{"formula": "Ir (iridium)", "sg": "Fm-3m, #225", "case": "Nb replacing Ir at the peak of the γ-surface path for a 1/6[11-2] displacement on (111)", "xc": "r2SCAN", "remark": "not checked against measurements", "segregation energy (on the site nearest the fault plane, negative if bound) [eV]": -0.074, "segregation energy (on the lowest site near the fault, negative if bound) [eV]": -0.194, "change in the fault energy per 1% of sites (estimated for a dilute random solution) [mJ/m²]": -11.3}
{"formula": "diamond cubic Si", "sg": "Fd-3m", "case": "S on Si's site next to interstitial N, charge +1, Cs symmetry, local vibrational mode: the highest of 3", "xc": "HSE06 at r²SCAN's lattice", "harmonic wavenumber (64-site cell, one k-point) [cm-1]": 1071}
{"formula": "wurtzite aluminium nitride", "sg": "P63mc, #186", "case": "Zr substitutional on Al (Zr_Al), charge +1, no free-carrier scattering, 1e20 defects/cm³", "xc": "PBEsol (partly with r²SCAN force constants) + T-matrix and Boltzmann transport", "remark": "the same calculation in r2SCAN missed its lab check on dopants that give free carriers; the defect's scattering is probably a little low", "mean phonon-defect scattering rate (2 THz) [ns⁻¹]": 2.1, "mean phonon-defect scattering rate (3 THz) [ns⁻¹]": 29, "mean phonon-defect scattering rate (4 THz) [ns⁻¹]": 250, "mean phonon-defect scattering rate (6 THz) [ns⁻¹]": 120, "mean phonon-defect scattering rate (8 THz) [ns⁻¹]": 84, "mean phonon-defect scattering rate (12 THz) [ns⁻¹]": 57}
{"formula": "gaseous Mn(C5Me5)2", "xc": "ωB97M-V//PBE0-D3(BJ)", "ground-state spin multiplicity": 2}
{"formula": "CH3CHOH adsorbed on Mo(110) precovered with 10.7 F per nm²", "case": "1.12 nm² cell", "xc": "optB88-vdW//rev-vdW-DF2", "remark": "the same calculation in rev-vdW-DF2 missed its lab check on clean surfaces; the layer rearranges into a higher form than its reference, and a lower one may exist; the layer has a lower arrangement that the search missed", "formation energy (against CH4(g), H2O(g) and H2(g)) [eV]": 1.16, "change in adsorption energy from the clean surface (positive if weaker) [eV]": 0.19}
{"formula": "ZnInGaO4 (IGZO)", "sg": "R3m, #160", "case": "Mg substitutional on In (Mg_In), ordered model, charge -1, no free-carrier scattering, 1e20 defects/cm³, averaged over directions", "xc": "HSE06 (partly with r²SCAN force constants) + T-matrix and Boltzmann transport", "remark": "the same calculation in r2SCAN missed its lab check on dopants that give free carriers; the defect's scattering is probably a little low; the real, disordered material conducts heat much less well", "lattice thermal conductivity at 200 K [W/(m K)]": 39.1, "lattice thermal conductivity at 400 K [W/(m K)]": 16.7, "lattice thermal conductivity at 600 K [W/(m K)]": 10.6}
{"formula": "the reaction CH2NH* → CHNH* + H* on Si-terminated TaSi2(10-12)", "xc": "r²SCAN+rVV10//rev-vdW-DF2", "remark": "not checked against measurements; the surface itself rearranges", "reaction energy (each species adsorbed separately) [eV]": 0.09}
{"formula": "Cl loss from adsorbed MoONCl to give MoON* and Cl* on β-Mo2N(001) with Mo/N termination", "xc": "harmonic transition-state theory on RPBE//rev-vdW-DF2", "log10 of the forward rate constant in s⁻¹ (200 °C)": 3.3, "log10 of the forward rate constant in s⁻¹ (300 °C)": 4.9, "log10 of the forward rate constant in s⁻¹ (400 °C)": 6.0, "log10 of the backward rate constant in s⁻¹ (300 °C, per site at unit coverages)": 10.6}
{"formula": "gas-phase ion-pair formation e⁻ + SiH3(OiPr) → SiH3⁻ + OiPr⁺ (rearranged) + e⁻", "xc": "PBE0-D3(BJ)//ωB97X-D3(BJ)", "remark": "not checked against measurements", "thermochemical threshold energy at 0 K [eV]": 8.81}
{"formula": "m-ZrO2(-111) hydroxylated with 4.5 bridging OH nm⁻²", "case": "reaction BuSH → SBu* + H* (by S-H scission; BuSH = butanethiol), 1.33 nm² cell", "xc": "r²SCAN+rVV10", "remark": "this method missed its lab check on barriers", "transition-state energy (relative to the separated reactants) [eV]": -0.97}
{"formula": "Au adatom defect in free-standing monolayer GaSe", "xc": "HSE06", "most stable charge with Fermi level in mid gap [e]": 0.00, "highest stable charge [e]": 1, "lowest stable charge [e]": -1}
{"formula": "AlHCl adsorbed on Co(0001)", "xc": "rev-vdW-DF2", "net Bader charge on the adsorbate [e]": 0.48, "work function change on adsorption (one adsorbate per 0.85 nm²) [eV]": 0.07, "highest harmonic wavenumber of the adsorbate [cm-1]": 1874}
{"formula": "a-In-Ga-O (cation ratio In:Ga = 1:2)", "case": "In atom (bonded to 6 O; 3.96 Å from the defect) at an O vacancy (charge 0; the missing O was bonded to 1 In and 2 Ga; nearest metals Ga at 1.6 Å, Ga at 1.8 Å, In at 2.2 Å, Ga at 3.2 Å and Ga at 3.5 Å)", "xc": "LAK on r²SCAN geometries", "remark": "such values missed their lab check, which had only other elements; a learned potential made the glass", "quadrupole coupling C_Q of ¹¹⁵In [MHz]": -325}
{"formula": "amorphous In-Ga-Zn-O (In:Ga:Zn = 1:4:1)", "case": "O atom (bonded to 3 Ga; 2.13 Å from the defect) at an O vacancy (charge 0; the missing O was bonded to 3 Ga; nearest metals Ga at 1.4 Å, Ga at 1.6 Å, Ga at 2.1 Å, Ga at 2.8 Å and Ga at 3.4 Å)", "xc": "r2SCAN", "remark": "such values missed their lab check; a learned potential made the glass", "quadrupole coupling C_Q of ¹⁷O [MHz]": 5.98, "field-gradient asymmetry η": 0.65}
{"formula": "Pd2Si (dipalladium silicide)", "sg": "P-62m, #189", "case": "N hopping between interstitial positions, in the fastest direction, along [001]", "xc": "PBEsol + harmonic transition-state theory on rescaled r²SCAN geometries and vibrations", "remark": "not checked against measurements; one saddle of the network is mostly a move of host atoms, with an assumed prefactor", "log10 of the diffusivity in m²/s (100 °C)": -21.8, "log10 of the diffusivity in m²/s (400 °C)": -15.1, "log10 of the diffusivity in m²/s (800 °C)": -12.0, "activation energy of diffusion (Arrhenius slope at 400 °C) [eV]": 1.11, "log10 of the diffusion prefactor D0 in m²/s (400 °C)": -6.8}
{"formula": "polar orthorhombic (Pca21) HfO2 with Ca on 3.12% of the cation sites and compensating vacancies on 1.56% of the O sites", "case": "clamped to the polar phase's (001) plane at -3% biaxial strain, in its own lowest orientation, one quasi-random Hf31CaO63 cell", "xc": "HSE06 on r²SCAN+rVV10 geometries", "remark": "not checked against measurements", "highest filled level relative to the polar Pca21 film's (aligned at the anions) [eV]": -0.10, "lowest empty level relative to the polar Pca21 film's (aligned at the anions) [eV]": -0.09}
{"formula": "the reaction Ir(CH2CHCH2)(CH2CHCH)* → Ir(CH2CHCH2)* + CH2CHCH* on Si-terminated IrSi(011) (axes b < a < c)", "xc": "harmonic transition-state theory on rev-vdW-DF2", "remark": "this method missed its lab check on barriers; the barrier may be too low, as DFT didn't follow the whole path", "log10 of the forward rate constant in s⁻¹ (200 °C)": 10.3, "log10 of the forward rate constant in s⁻¹ (300 °C)": 10.9, "log10 of the forward rate constant in s⁻¹ (400 °C)": 11.4, "log10 of the backward rate constant in s⁻¹ (300 °C, per site at unit coverages)": 6.8}
{"formula": "α-Al2O3", "sg": "R-3c", "case": "Sn on Al's site, charge +1", "xc": "r2SCAN", "distance from Sn to O (the 3 nearest O) [Å]": 1.97, "stretching force constant between Sn and O (the 3 nearest O) [eV/Å²]": 16.0, "distance from Sn to O (the 4th to 6th nearest O) [Å]": 2.08, "stretching force constant between Sn and O (the 4th to 6th nearest O) [eV/Å²]": 7.9}
{"formula": "EtOH adsorbed on bare monoclinic HfO2(001)", "case": "coverage 0.95 per nm², intact", "xc": "HSE06-D3//r²SCAN+rVV10", "remark": "the surface is metastable, as it has a lower form; at best metastable, as a reacted form is lower in r2SCAN+rVV10", "adsorption energy (negative if bound) [eV]": -1.77}
{"formula": "neutral Mg atom interacting with a neutral Ni atom in vacuum", "case": "lowest electronic state found, relative to the separate atoms", "xc": "scalar-relativistic r²SCAN", "remark": "not checked against measurements", "interaction energy (0.45 Å apart) [eV]": 902.5, "interaction energy (0.5 Å apart) [eV]": 662.6, "interaction energy (0.6 Å apart) [eV]": 380.3, "interaction energy (0.7 Å apart) [eV]": 231.1, "interaction energy (0.8 Å apart) [eV]": 141.0, "interaction energy (0.9 Å apart) [eV]": 84.88}
{"formula": "Al,Ge-codoped m-HfO2 (P21/c), 12.5% Al and 6.25% Ge per cation site, compensating V_O on 3.12% of O sites", "case": "stress-free, one quasi-random Hf26Al4Ge2O62 cell", "xc": "HSE06", "remark": "not checked against measurements", "mean optical permittivity": 4.06}
{"formula": "amorphous In-Ga-Zn-O (In:Ga:Zn = 10:1:1)", "case": "In atom (bonded to 6 O at 2.08 to 2.46 Å), defect-free, quenched sample 1", "xc": "LAK on r²SCAN geometries", "remark": "such values missed their lab check, which had only other elements; a learned potential made the glass; the sign means little, as η is near 1", "quadrupole coupling C_Q of ¹¹⁵In [MHz]": -196}
{"formula": "Ga0.75Sc0.25N in the NaCl (B1) structure containing 16.7% lutetium on the metal sites", "case": "stress-free, one quasi-random Ga28Sc12Lu8N48 cell", "xc": "r²SCAN+rVV10", "remark": "not checked against measurements", "lattice constant a [Å]": 4.394}
{"formula": "4H-SiC", "sg": "P63mc", "case": "interstitial B, 4H polytype, charge +3, C3v symmetry, local vibrational mode: the highest of 2, in a phonon gap", "xc": "r2SCAN", "remark": "its lab check passed, but had no case like this", "harmonic wavenumber [cm-1]": 658, "harmonic wavenumber (¹⁰B in place of ¹¹B at the defect's B) [cm-1]": 665}
{"formula": "freestanding (10-10)-oriented film of wurtzite GaN (P63mc, 4 cation layers thick)", "case": "bare", "xc": "one-shot HSE06 on r²SCAN+rVV10 orbitals and geometries", "remark": "not checked against measurements; the k-mesh can miss a band edge", "ionisation energy (mean of both faces) [eV]": 6.47, "electron affinity (mean of both faces) [eV]": 3.67, "calculated band gap (counting any surface states) [eV]": 2.79}
{"formula": "α-quartz silicon(IV) oxide", "case": "N–F defect pair (N_O–F_i), charge +1, spin 1/2, about C1 symmetry, nucleus: O with 2 Si at 1.59 to 1.63 Å, 2.64 Å from the atom with the most spin", "xc": "r²SCAN on HSE06 geometries", "quadrupole coupling eQVzz/h of ¹⁷O [MHz]": -5.01, "net spin on the atom (in its Voronoi cell) [electrons]": 0.015}
{"formula": "a shorted capacitor of wurtzite Al0.67Sc0.33N (0001) between Pt(111) electrodes", "case": "8 cation planes thick, ordered alloy with zigzag chains of the rarer cation, fcc Pt strained to fit the film, abrupt single-domain model, with Si in place of all the outermost cations at its top interface, at the bottom electrode", "xc": "TASK on r²SCAN+rVV10 geometries", "remark": "the same calculation in r2SCAN+rVV10 missed its lab check; an electrode reconstructed; includes any change in the interface's bonding", "change in the electron barrier on polarization switching (pointing away from the electrode minus toward it) [eV]": -0.43}
{"formula": "(110) MgF2", "case": "reaction Mg* + 2 F* + 2 SiCl4(g) → Mg vacancy + MgCl2(g) + 2 SiFCl3(g) at a top Mg atom (originally bonded to 5 F), 1.58 nm² cell", "xc": "ωB97M-V//r²SCAN+rVV10", "remark": "r2SCAN+rVV10 missed its lab check on which materials etch", "overall reaction energy per atom removed [eV]": 4.49}
{"formula": "gaseous TaF2(NH2)", "case": "name: amidodifluorotantalum", "xc": "B2GP-PLYP-D3(BJ)//ωB97X-D3(BJ)", "electronic energy of the triplet relative to the singlet [eV]": 0.30}
{"formula": "reaction RuH2(PF3)4(g) + 4 O3(g) → Ru(s) + 4 POF3(g) + H2(g) + 4 O2(g)", "xc": "CCSD(T) with measured sublimation enthalpies", "reaction enthalpy at 298 K [eV]": -16.16}
{"formula": "Ge dangling bond back-bonded to three Ge atoms near the HfO2/Ge(001) interface", "case": "0.4 Å into the Ge from interface 1, the upper (001) face of Ge against HfO2, Fermi level at the VBM of Ge, against H2 molecules", "xc": "HSE06", "remark": "one site in one model; a nearby site is lower; a lower state of another sort isn't counted; not checked against measurements", "formation energy from the H-passivated site (charge +1) [eV]": 0.78}
{"formula": "Ni(CO)3 on the Si-terminated (111) surface of NiSi2", "xc": "rev-vdW-DF2", "shortest bond from adsorbate Ni to surface Ni [Å]": 2.61, "shortest bond from adsorbate Ni to surface Si [Å]": 2.80, "longest Ni-C bond length within the adsorbate [Å]": 1.82, "C-O bond length within the adsorbate [Å]": 1.15}